DFT results

## Cu2NF (space group P-4m2)
PBE+D3(BJ) results
density of states within about 0.4 eV of the Fermi level: 0.376 states/eV per atom

## ordered Sn0.5Ge0.3Si0.2 (space group Cm)
LDA results
density of states within about 0.4 eV of the Fermi level: 0.095 states/eV per atom

## ordered TiSe0.5S0.5 (space group Imm2), tellurium atom occupying a selenium lattice site, 25% Te
LDA results
density of states within about 0.4 eV of the Fermi level: 0.368 states/eV per atom

## MoReS2Te2 (space group Imm2), neutral Te vacancy (next to 1 Mo and 2 Re), 24-atom cell
r²SCAN+SOC results
density of states within about 0.4 eV of the Fermi level: 0.372 states/eV per atom

## InAgSTe (space group R3m)
PBEsol results
density of states within about 0.4 eV of the Fermi level: 0.363 states/eV per atom

## WNbSe4 (space group P-3m1), arsenic atom occupying a selenium lattice site (site 4 of 4), 1 in 24
PBE+rVV10L results
density of states within about 0.4 eV of the Fermi level: 0.418 states/eV per atom

## ordered Ga0.4Al0.6 (space group Immm)
PBEsol results
density of states within about 0.4 eV of the Fermi level: 0.397 states/eV per atom

## SnZrS2Se2 (space group P2/m), chlorine atom occupying a selenium lattice site, under +3% of biaxial strain in the (100) plane (on the ordered crystal's own axes), 12.5% Cl
rSCAN results
density of states within about 0.4 eV of the Fermi level: 0.133 states/eV per atom

## ordered Hf0.25Zr0.75N (space group Pmmm), bismuth atom occupying a zirconium lattice site (site 1 of 2), 16.7% Bi
SCAN results
density of states within about 0.4 eV of the Fermi level: 0.298 states/eV per atom

## NiCoFe (space group Imm2), neutral boron at an interstitial site, 27-atom cell
PBE results
density of states within about 0.4 eV of the Fermi level: 1.048 states/eV per atom
spin polarisation near the Fermi level: -40.74 %
net spin moment of the cell: 40.48 μB
largest spin moment on one atom: 2.486 μB

## Li2CdPb (space group Fm-3m), Al substituting for Cd, 1 in 8
PBE results
remark: doubtful
density of states within about 0.4 eV of the Fermi level: 0.290 states/eV per atom

## ThRu3B2 (space group P6/mmm), neutral Th vacancy, 36-atom cell
PBEsol results
density of states within about 0.4 eV of the Fermi level: 0.658 states/eV per atom

## Hf9Zr (space group P-6m2), neutral Zr vacancy, 40-atom cell
LDA results
density of states within about 0.4 eV of the Fermi level: 0.940 states/eV per atom

## RuHfSr2O6 (space group I4/m)
optB88-vdW results
density of states within about 0.4 eV of the Fermi level: 0.309 states/eV per atom
spin polarisation near the Fermi level: -66.82 %
largest spin moment on one atom: 1.398 μB

## Ta4CN (space group P-3m1)
WC results
density of states within about 0.4 eV of the Fermi level: 0.350 states/eV per atom

## MoTaS2Se2 (space group P3m1)
LDA results
remark: doubtful
density of states within about 0.4 eV of the Fermi level: 0.361 states/eV per atom

## CuAl3 (space group C2/m), B substituting for Al (next to 9 Al and 3 Cu), 1 in 27
PBEsol results
density of states within about 0.4 eV of the Fermi level: 0.361 states/eV per atom

## W2TaN3 (space group P-6m2)
LDA results
density of states within about 0.4 eV of the Fermi level: 0.450 states/eV per atom

## W3Ge2Si4 (space group C2/m), Sb substituting for Si (next to 2 Ge, 3 Si and 5 W), 1 in 12
LDA results
density of states within about 0.4 eV of the Fermi level: 0.213 states/eV per atom

## NiPtV (space group Imm2), lithium atom occupying a nickel lattice site, 11.1% Li
LDA results
density of states within about 0.4 eV of the Fermi level: 0.839 states/eV per atom

## NbSiC2 (space group Cm), Sb substituting for Si (site 2 of 2), under +1.2% of biaxial strain in the (11-20) plane (on the ordered crystal's own axes), 25% Sb
PBEsol results
density of states within about 0.4 eV of the Fermi level: 0.322 states/eV per atom

## PtBiTe (space group P213), W substituting for Bi, 12.5% W
PBEsol results
density of states within about 0.4 eV of the Fermi level: 0.491 states/eV per atom

## Ni9Fe2Mn (space group P-3m1)
PBEsol results
density of states within about 0.4 eV of the Fermi level: 0.828 states/eV per atom
spin polarisation near the Fermi level: -33.19 %
largest spin moment on one atom: 3.084 μB

## WNbS4 (space group P-6m2), neutral niobium-on-tungsten antisite, 24-atom cell
LDA results
remark: doubtful
density of states within about 0.4 eV of the Fermi level: 0.480 states/eV per atom

## VOCl (vanadium(III) oxychloride), selenium atom occupying a chlorine lattice site in a sheet, 12.5% Se
LDA results
density of states within about 0.4 eV of the Fermi level: 0.744 states/eV per atom
spin polarisation near the Fermi level: 86.28 %
net spin moment of the cell: 14.96 μB
largest spin moment on one atom: 1.851 μB

## beta-cobalt aluminide, neutral aluminum vacancy, 32-atom cell
PBE results
density of states within about 0.4 eV of the Fermi level: 0.435 states/eV per atom

## GaBSb2 (space group P3m1), silicon atom occupying a boron lattice site (site 1 of 2), 1 in 18
PBEsol results
density of states within about 0.4 eV of the Fermi level: 0.130 states/eV per atom

## In3Ag12Au (space group Pmmm), cadmium atom occupying a silver lattice site (site 5 of 5), 8.33% Cd
LDA results
density of states within about 0.4 eV of the Fermi level: 0.297 states/eV per atom

## NbTiCaBaO6 (space group P4mm)
r2SCAN results
density of states within about 0.4 eV of the Fermi level: 0.214 states/eV per atom

## NbTaC (space group P2/m), under +1% of biaxial strain in the (001) plane ({10-10} on the underlying hexagonal axes)
r2SCAN results
density of states within about 0.4 eV of the Fermi level: 0.306 states/eV per atom

## Nb3Al5 (space group Pmmm), neutral Al vacancy (site 1 of 4), 32-atom cell
PBE results
density of states within about 0.4 eV of the Fermi level: 0.519 states/eV per atom

## IrO2 (iridium oxide) (space group P42/mnm), fluorine atom occupying an oxygen lattice site, 1 in 16
PBEsol results
density of states within about 0.4 eV of the Fermi level: 0.462 states/eV per atom